Calculated properties

| compound | system | functional | remark | result |
|---|---|---|---|---|
| hydroxylated m-ZrO2(-111), bridging OH coverage 4.5 nm⁻² | MoCl5 adsorbed on a full inhibitor layer of (dimethylamino)trimethylsilane (bound by SiMe3(NMe2) + H* → SiC3H9* + C2H7N; 3.0 per nm²), less one molecule per cell,, 10 Pa gas pressure, 1.33 nm² cell | transition-state theory on HSE06-D3(BJ)//r²SCAN+rVV10 | not checked against measurements; with estimated vibrations | log10 of the equilibrium fractional coverage by the intact molecule, ignoring reactions (400 °C) 0.0 |
| an adlayer of atomic P on Si-terminated Mo5Si3(110) | 1.01 nm² cell | RPBE//rev-vdW-DF2 | not checked against measurements | mean formation energy per adsorbate (15.9 per nm², against PH3(g) and H2(g)) 0.00 eV; mean formation energy per adsorbate (16.9 per nm², against PH3(g) and H2(g)) 0.03 eV; mean formation energy per adsorbate (17.9 per nm², against PH3(g) and H2(g)) 0.09 eV |
| Hf + Re system (two neutral atoms in free space) | most stable electronic state found, E = 0 for the dissociated atoms | scalar-relativistic r²SCAN | not checked against measurements; lacks spin-orbit coupling, which matters here | interaction energy (1.1 Å apart) 153.5 eV; interaction energy (1.2 Å apart) 91.02 eV; interaction energy (1.3 Å apart) 53.07 eV; interaction energy (1.4 Å apart) 29.82 eV; interaction energy (1.5 Å apart) 15.69 eV; interaction energy (1.6 Å apart) 7.296 eV |
| InP(110) surface without adsorbates | reaction Mg(C5H5)2(g) → MgC5H5* + C5H5* (dissociative adsorption; MgC5H5 goes to the In atom and C5H5 to the P atom) at two top atoms that surface each other across a trough (bare In and bare P), 1.47 nm² simulation cell | transition-state theory on HSE06-D3(BJ)//r²SCAN+rVV10 | r2SCAN+rVV10 missed its lab check on barriers; a lower path may exist | log10 of the rate constant of crossing the barrier in s⁻¹ (from an intermediate, 400 °C) 1.8; log10 of the rate constant of crossing the barrier in s⁻¹ (from an intermediate, 550 °C) 3.6; log10 of the rate constant of crossing the barrier in s⁻¹ (from an intermediate, 700 °C) 4.9 |